Q: What does r²SCAN give for La2In3GaAl4 [Amm2]?
A: The density of states within about 0.4 eV of the Fermi level is 0.456 states/eV per atom, the highest zone-centre vibration of the computed cell is 282.2 cm⁻¹ and the energy of mixing from LaGa2Al2 and LaIn2Al2 in the I4/mmm structure is -0.937 meV/atom.

Task: estimate the mBEEF result for ZrTiNbN3 [P312].
Answer: density of states within about 0.4 eV of the Fermi level 0.508 states/eV per atom

Q: What does LDA give for Ba4Mn4Sn3Ge [I4mm] (remark: not the ground state)?
A: The density of states within about 0.4 eV of the Fermi level is 1.024 states/eV per atom, the spin polarisation near the Fermi level is -25.42 % and the largest spin moment on one atom is 3.309 μB.

Task: estimate the TM result for CoPtCu10 [C2/m].
Answer: density of states within about 0.4 eV of the Fermi level 0.409 states/eV per atom, spin polarisation near the Fermi level -22.77 % and largest spin moment on one atom 1.685 μB

Q: What does PBEsol give for Ag3Zn2 [C2/m]?
A: The density of states within about 0.4 eV of the Fermi level is 0.253 states/eV per atom and the highest zone-centre vibration of the computed cell is 191.4 cm⁻¹.

Task: estimate the LDA result for Zr3ZnIn2 [P4/mmm].
Answer: density of states within about 0.4 eV of the Fermi level 0.757 states/eV per atom

Q: What does PBEsol give for Y3InAg2 [P-3m1]?
A: The density of states within about 0.4 eV of the Fermi level is 0.895 states/eV per atom, the shear modulus (Hill average) is 25.91 GPa, the Young's modulus (Hill average) is 69.30 GPa, the highest zone-centre vibration of the computed cell is 170.3 cm⁻¹, the energy of mixing from YAg and YIn in the Pm-3m structure is -4.552 meV/atom and the Poisson's ratio (Hill average) is 0.337.

Task: estimate the r²SCAN+SOC result for Pd4AuSn [C2].
Answer: density of states within about 0.4 eV of the Fermi level 0.485 states/eV per atom

Q: What does r²SCAN+D3(BJ)-ATM give for Ag4O3 [I41/amd] (on the lattice of Cu4O3)?
A: The density of states within about 0.4 eV of the Fermi level is 0.387 states/eV per atom.

Q: What does r²SCAN-L give for Ru2CuPtO8 [Immm] (biaxially strained by -0.5% in the (100) plane)?
A: The density of states within about 0.4 eV of the Fermi level is 0.631 states/eV per atom.

Task: estimate the BLYP result for NiS [Fm-3m].
Answer: density of states within about 0.4 eV of the Fermi level 0.812 states/eV per atom and highest zone-centre vibration of the computed cell 258.3 cm⁻¹

Q: What does HSE06 give for Zr4Al [I4/m]?
A: The density of states within about 0.4 eV of the Fermi level is 0.911 states/eV per atom.